B3LYP-D4/C-PCM run on sixth transition state in the aqueous cleavage of the Si-N bond of Si(NH2)2(OH)-N(SiH3)2 (a cluster model of silicon nitride) by HF with HCl, 3 further explicit waters, etchant at 1 mol/L, its parts already together, associative path; at this point: Si-N breaks finished: Si-N distance (bond to the leaving group) = 2.637 Å, magnitude of the imaginary frequency = 96 cm-1
B3LYP-D4/C-PCM run on first reaction intermediate in the aqueous-phase scission of the Si–N linkage of SiF3–NHSiH3 (modelling SiNₓ) by F⁻, 2 further explicit waters, etchant at 1 mol/L, associative path; at this point: adduct finished: Si-N distance (bond to the leaving group) = 1.714 Å
B3LYP-D4/C-PCM run on second transition state in the aqueous cleavage of the Si-N bond of Si(CH2SiH3)(OH)2-NHSiH3 (a cluster model of SiCN) by two HF, 3 further explicit waters, etchant at 1 mol/L, its parts already together, associative path; at this point: Si-N breaks finished: Si-N distance (bond to the leaving group) = 2.465 Å, magnitude of the imaginary frequency = 141 cm-1
ωB97X-D3(BJ) run on product complex of the gas-phase ligand exchange Sc(N(CH3)2)3 + Si2H6 → ScH(N(CH3)2)2 + CH3N(CH3)SiH2SiH3, in the singlet electronic state finished: Si-N distance (bond that the reaction forms) = 1.79 Å, Si-N Mayer bond order (bond that the reaction forms) = 0.87
B3LYP-D4/C-PCM run on second intermediate formed when F⁻ cleaves the Si–N bond of the silicon nitride cluster model SiF3–NHSiH3 in water, 2 further explicit waters, etchant at 1 mol/L, associative path; at this point: adduct finished: Si-N distance (bond to the leaving group) = 1.812 Å, Si-O distance (new bond) = 2.024 Å, angle between the new bond and the bond to the leaving group = 89 degrees
B3LYP-D4/C-PCM run on the first transition state in the aqueous cleavage of the Si-N bond of Si(NH2)2-NH in the ring Si(NH2)2NH(SiH2NH)3 (a cluster model of silicon nitride) by F⁻, 3 further explicit waters, etchant at 1 mol/L, associative path; at this point: Si-F forms finished: Si-N distance (bond to the leaving group) = 1.729 Å, magnitude of the imaginary frequency = 142 cm-1, Si-F distance (forming bond) = 2.292 Å, angle between the forming bond and the bond to the leaving group = 80 degrees
B3LYP-D4/C-PCM run on first intermediate in the aqueous cleavage of the Si-N bond of SiF3-N(SiH3)2 (a cluster model of silicon nitride) by water (helped by acetic acid), 3 further explicit waters, etchant at 1 mol/L, associative path; at this point: adduct finished: Si-N distance (bond to the leaving group) = 1.730 Å, Si-O distance (new bond) = 1.715 Å, angle between the new bond and the bond to the leaving group = 123 degrees
B3LYP-D4/C-PCM run on TS1 (SiF3-N(CH3)2 + H3PO4, Si–N cleavage, SiCN cluster model, aq.), 3 further explicit waters, etchant at 1 mol/L, associative path; at this point: Si-O forms and 4 H transfers finished: Si-N distance (bond to the leaving group) = 1.743 Å, magnitude of the imaginary frequency = 870 cm-1, Si-O distance (forming bond) = 2.814 Å, angle between the forming bond and the bond to the leaving group = 78 degrees